First-principles data

Li₅Cu₂Al₂ (space group P-3m1, #164), (0001) surface | r2SCAN meta-GGA | WF: 2.76 eV
LiMgIn3As4 (space group P-4m2), (100) surface | r2SCAN+rVV10 | surface energy σ: 0.74 J m-2
Li₅Ag₃Ti₄O₁₂ (space group C2/m, #12) | HSE06 hybrid DFT | static ε_r: 26.6
B₂AsP (space group R3m, #160) | r2SCAN+rVV10 | G: 154 GPa | modulus of elasticity: 348 GPa